We ran RPBE//rev-vdW-DF2 on the reaction 2 Al(CH3CH(CH2)CH3)3(g) + 1/2 [RhCl(PF3)2]2(g) → RhAl(s) + Al(CH3CH(CH2)CH3)2Cl(g) + 4 CH3C(CH2)CH3(g) + 2 PF3(g) + 2 H2(g) (remark: this method missed its lab check, putting depositions too far uphill) and found that its electronic reaction energy is -0.57 eV, its reaction free energy with each gas at 1 bar (200 °C) is -6.00 eV, its reaction free energy with each gas at 1 bar (300 °C) is -6.98 eV and its reaction free energy with each gas at 1 bar (400 °C) is -7.96 eV.

We ran transition-state theory on optB88-vdW//r²SCAN+rVV10 on MoO2Cl2 adsorbed on a full inhibitor layer of (dimethylamino)trimethylsilane (bound by SiMe3(NMe2) + H* → SiC3H9* + C2H7N; 2.7 per nm²), less one molecule per cell, on amorphous Al2O3 with 7.2 OH/nm² (1.11 nm² cell) (remark: not checked against measurements; one patch of a glass that a learned potential made; the slab has a lower form; with estimated vibrations) and found that its Arrhenius activation energy of molecular desorption (400 °C) is 1.48 eV, its log10 of the rate constant of molecular desorption in s⁻¹ (250 °C) is 3.1, its log10 of the rate constant of molecular desorption in s⁻¹ (400 °C) is 6.3 and its log10 of the rate constant of molecular desorption in s⁻¹ (550 °C) is 8.3.

When O on N's site in Ta3N5 (Cmcm) (on the 8f site with 3 Ta neighbours at a mean 2.01 Å) is calculated with r²SCAN, the Bader charge of the O atom (defect charge +1) is -1.29 e.

We ran a collision-limit estimate on ωB97M-V//PBE0-D3(BJ) on the gas-phase reaction Sb(SiMe3)Cl2 → SbCl2 + SiMe3 (remark: not checked against measurements) and found that its log10 of an upper bound on the high-pressure rate constant in s⁻¹ (200 °C) is -8.5, its log10 of an upper bound on the high-pressure rate constant in s⁻¹ (300 °C) is -3.7 and its log10 of an upper bound on the high-pressure rate constant in s⁻¹ (400 °C) is -0.3.

When the etch step (*Si)SiF3 + HF(g) + H2O(g) → *SiH + H2O(g) + SiF4(g) (HF breaking the last Si-Si back bond, with H2O as the proton's relay; once the site has reacted with 2 HF) on Si(111), with one H on each top Si atom (1.15 nm² cell) is calculated with rev-vdW-DF2//r²SCAN+rVV10 (remark: not checked against measurements; a better way to the gas may need less; the product probably lies well above its usual form), the desorption energy of both gaseous products is 0.46 eV.

We ran r²SCAN on HSE06 geometries on an O_i-Si_Ga pair in IGZO (P2/m) (Ga and Zn ordered in rows, charge 0, spin 1/2, about C1 symmetry, nucleus: O with 2 Ga at 1.82 to 2.11 Å and 2 Zn at 1.98 to 2.00 Å, 2.53 Å from the atom with the most spin) (remark: this charge is never the stable one) and found that its quadrupole coupling eQVzz/h of ¹⁷O is -2.05 MHz and its net spin on the atom (in its Voronoi cell) is 0.021 electrons.

When an added Mo atom in a-GeO2 (charge +1, Fermi level at mid-gap, mean over cells' lowest sites) is calculated with HSE06 on r²SCAN geometries (remark: not checked against measurements; a learned potential made the glass), the solution energy (against a free Mo atom) is -5.98 eV.

When Y2Cu2In (P4/mbm) (r2SCAN structure) is calculated with PBEsol, the mean Fermi velocity is 3.98 ×10⁵ m/s.